formula & case & theory & result \\
\hline
rock salt ZnO with Se on 4.17% of the anion sites & relaxed lattice, Zn$_{48}$O$_{46}$Se$_2$ simulation cell & r²SCAN+rVV10 & effective coordination number of Zn 5.7; mean bond length of Zn 2.138 Å; effective coordination number of O 5.8; mean bond length of O 2.132 Å; effective coordination number of Se 6.0; mean bond length of Se 2.383 Å \\
ZnO in the flat-layer P6_3/mmc-type hexagonal structure (planarity imposed), 16.7% of cation sites occupied by Ca & zero stress, one Zn$_{40}$Ca$_8$O$_{48}$ special quasirandom structure (SQS) & r²SCAN+rVV10 & effective coordination number of Zn 4.3; mean bond length of Zn 2.030 Å; effective coordination number of Ca 4.9; mean bond length of Ca 2.230 Å; effective coordination number of O 4.3; mean bond length of O 2.055 Å \\
rock salt Zn0.67Mg0.33O with Al on 4.17% of the cation sites and compensating vacancies on 2.08% of the cation sites & stress-free, one quasi-random Zn29Mg16Al2O48 cell & r²SCAN+rVV10 & effective coordination number of Zn 5.9; mean bond length of Zn 2.118 Å; effective coordination number of Mg 5.9; mean bond length of Mg 2.099 Å; effective coordination number of Al 5.8; mean bond length of Al 1.946 Å \\
wurtzite ZnS doped with 41.7% Ca on the cation sites & zero stress, one Zn$_{28}$Ca$_{20}$S$_{48}$ special quasirandom structure (SQS) & r²SCAN+rVV10 & effective coordination number of Zn 3.8; mean bond length of Zn 2.351 Å; effective coordination number of Ca 4.5; mean bond length of Ca 2.722 Å; effective coordination number of S 3.5; mean bond length of S 2.438 Å \\